First-principles data

We ran DFT (r2SCAN) on Sr₃PdGa₃Ge₂ (space group P-62m, No. 189) and found that its resistivity times mean free path along worst axis is 27.0 ×10⁻¹⁶ Ω m². When Li₂Sr₂Nb₄O₁₃ (space group I4/mmm, No. 139) is calculated with DFT (r2SCAN), the mean electron effective mass is 0.46 electron masses.